Computed values

rev-vdW-DF2 predicts that the (001) face of rutile-type ruthenium(IV) oxide (10.8 Å film) (remark: doubtful: it includes the strain energy of another functional's geometry) has a surface energy per unit area of 2.1 J m-2.
PBEsol gives the (110) face of tetragonal Al3 Au3 Ni2 (space group P4mm) (9.2 Å film) a surface energy per unit area of 1.1 J m-2.
SevenNet-l3i5 (machine-learned potential) gives the (11-20) surface of Si2CGe (space group R3m) (5.2 Å film) a surface energy per unit area of 0.8 J m-2.
PET-MAD-S 1.6 (machine-learned potential) predicts that the (110) face of tetragonal Au1 Hf2 (space group I4/mmm) (11.3 Å film) has a surface energy per unit area of 2.1 J m-2.
PBE gives the (001) face of tetragonal ordered Ge0.5Si0.5O2 (space group P-421m) (11.2 Å film) (remark: doubtful: it includes the strain energy of another functional's geometry) a surface energy per unit area of 2.3 J m-2.
SevenNet-l3i5 (machine-learned potential) predicts that the (10-10) face of trigonal Ge3 Ni2 (space group P-3m1) (3.5 Å film) has a surface energy per unit area of 1.0 J m-2.
PET-MAD-S 1.6 (machine-learned potential) predicts that the (001) surface of HfTi2N3 (space group Immm) (4.6 Å film) has a surface energy per unit area of 3.2 J m-2.
EAM (force field) predicts that the (11-20) surface of WCo (space group P-6m2) (5.4 Å film) has a surface energy per unit area of 2.5 J m-2.
PBEsol gives the (100) face of tetragonal B1 Ca1 Ge1 P1 (space group P4/nmm) (10.0 Å film) a surface energy per unit area of 0.7 J m-2.
PBEsol gives the (11-20) face of hexagonal TiAl (titanium aluminide) (space group P-6m2) (5.7 Å film) a surface energy per unit area of 1.7 J m-2.
r2SCAN predicts that the (110) face of orthorhombic Ge2 Si2 Ti1 V1 (space group F222) (6.3 Å film) (remark: doubtful: it includes the strain energy of another functional's geometry) has a surface energy per unit area of 1.6 J m-2.
SevenNet-l3i5 (machine-learned potential) gives the (001) face of β-diantimony tetroxide (3.9 Å film) a surface energy per unit area of 0.7 J m-2.
WC gives the (110) face of zircon-type yttrium orthovanadate (10.1 Å film) a surface energy per unit area of 0.9 J m-2.
PBE predicts that the (100) face of orthorhombic ordered RuGe0.5Si0.5 (space group Pmn21) (8.9 Å film) (remark: doubtful: it includes the strain energy of another functional's geometry) has a surface energy per unit area of 1.8 J m-2.
SevenNet-l3i5 (machine-learned potential) predicts that the (100) face of tetragonal Co2 Cu1 Ni1 (space group I4/mmm) (3.4 Å film) has a surface energy per unit area of 1.9 J m-2.
MACE-MPA-0 (machine-learned potential) gives the (11-20) face of rhombohedral Ag1 Ge2 In1 O6 (space group R-3) (7.8 Å film) a surface energy per unit area of 0.4 J m-2.